Computed values

optB86b-vdW predicts that a bilayer of ZrSSe (Se-Zr-S from the bottom) on GaSe midway between AbbA BaC and AbbA CbA stacking (sites lettered from the bottom, anions in capitals, strained to a common lattice) (remark: not checked against measurements; sensitive to the choice of valence shells) has an energy relative to AbbA BaC stacking of 5.91 meV per unit cell and an interlayer spacing between the facing atomic planes of 3.232 Å.